formula; space group; system; functional; donor level below the CBM (HSE06) [eV]; EA − E_VBM of the defect (HSE06) [eV]; HSE06-calculated depth ΔE of the deepest defect level from the closer of Ec and Ev [eV]
rhombohedral indium tungsten oxide (In6WO12); R-3; point defect Br(i); the study of a defect in HSE06 (with r²SCAN's lattice and size correction); 1.82; 1.94; 1.82
monoclinic strontium tungsten oxide (Sr7W4O19); C2/m; point defect Fe(Sr); the study of a defect in HSE06 (in r²SCAN's lattice); 2.00; 4.01; 2.00